First-principles data

* C4H8Cl2CuN2O4 [C2/c, no. 15]: r2SCAN+rVV10 mean Bader basin volume (N) 9.0 Å³, mean Bader basin volume (H) 3.2 Å³, mean Bader basin volume (Cu) 10.3 Å³, mean Bader basin volume (C) 10.4 Å³, mean Bader basin volume (O) 15.0 Å³, mean Bader basin volume (Cl) 30.7 Å³